First-principles data

Compound & Symmetry & System & Theory & Result \\
\hline
Ag$_2$CuAl$_4$ & R-3m, No. 166 & same cell size and shape as Ni$_2$CuAl$_4$ & r²SCAN & density of states N(E) averaged over approximately E$_F$ ± 0.2 eV 0.147 states/eV per atom \\
Al$_5$N$_2$P$_2$As & I-4m2, No. 119 & same cell size and shape as Al$_5$N$_2$P$_2$Sb & LDA & density of states N(E) averaged over approximately E$_F$ ± 0.2 eV 0.087 states/eV per atom \\
TaMnRh$_6$ & P4/mmm, No. 123 & - & PBEsol+SOC & density of states N(E) averaged over approximately E$_F$ ± 0.2 eV 0.944 states/eV per atom; max. atomic spin moment m$_s$ 3.122 Bohr magnetons; largest absolute orbital contribution to an atom's magnetic moment 0.043 Bohr magnetons \\
FePdS2 & P-6m2 & at 16 GPa & HISS & density of states N(E) averaged over approximately E$_F$ ± 0.2 eV 0.232 states/eV per atom \\
ZrIr$_6$Al & P4/mmm, No. 123 & - & HSE06 & density of states N(E) averaged over approximately E$_F$ ± 0.2 eV 0.570 states/eV per atom; G$_{Hill}$ 153.2 GPa; VRH Young's modulus 393.8 GPa; C$_{11}$ 436.7 GPa; C$_{12}$ 231.8 GPa; C$_{13}$ 244.1 GPa \\
InPd6Te & P4/mmm & -1% uniaxial strain along [110] & optB88-vdW & density of states N(E) averaged over approximately E$_F$ ± 0.2 eV 0.624 states/eV per atom; E(ε) − E(0) 0.624 meV per atom; uniaxial stress (+ tensile, − compressive) -1.140 GPa \\
rock-salt scandium monoselenide & - & biaxially strained by -4.5% in the (111) plane & GW (G0W0 from PBEsol) & density of states N(E) averaged over approximately E$_F$ ± 0.2 eV 0.502 states/eV per atom; average Fermi velocity 7.136 10⁵ m/s \\
LiMgPtBi & F-43m & - & LAK & density of states N(E) averaged over approximately E$_F$ ± 0.2 eV 0.187 states/eV per atom; average Fermi velocity 6.892 10⁵ m/s \\
Au$_2$Pb$_3$ & P6$_3$/mmc, No. 194 & - & AM05 & density of states N(E) averaged over approximately E$_F$ ± 0.2 eV 0.494 states/eV per atom \\
La$_2$HfRh$_4$Si$_3$ & P-4m2, No. 115 & - & r²SCAN & density of states N(E) averaged over approximately E$_F$ ± 0.2 eV 0.463 states/eV per atom \\
ordered Hf$_{1.5}$Ti$_{2.5}$Zn & Amm2, No. 38 & - & rMS-RPBEl & density of states N(E) averaged over approximately E$_F$ ± 0.2 eV 1.140 states/eV per atom \\
tantalum disulfide (TaS$_2$) & R-3m, No. 166 & - & r²SCAN+rVV10 & density of states N(E) averaged over approximately E$_F$ ± 0.2 eV 0.505 states/eV per atom \\
KRuBi$_2$O$_6$ & R3, No. 146 & - & PBEsol & density of states N(E) averaged over approximately E$_F$ ± 0.2 eV 0.510 states/eV per atom; spin polarization P close to the Fermi level -35.49 %; max. atomic spin moment m$_s$ 0.855 Bohr magnetons \\
cobalt disilicide (CoSi$_2$) & C2/m, No. 12 & - & PBEsol & density of states N(E) averaged over approximately E$_F$ ± 0.2 eV 0.397 states/eV per atom; E − E(I4/mcm) 9.82 meV per atom \\
Zr$_6$Ge$_2$N & P-31m, No. 162 & - & WC & density of states N(E) averaged over approximately E$_F$ ± 0.2 eV 0.825 states/eV per atom \\
PtV2Te6 & C2/m & - & rev-vdW-DF2 & density of states N(E) averaged over approximately E$_F$ ± 0.2 eV 0.709 states/eV per atom \\